Computed values

1. GaAlSb2 [P-4m2], Cr on Ga's site, an ordered alloy: r2SCAN+rVV10 net atomic charge of Cr from Bader analysis, defect charge state 0 0.79 e, net atomic charge of Cr from Bader analysis, defect charge state -1 0.73 e, net atomic charge of Cr from Bader analysis, defect charge state -2 0.60 e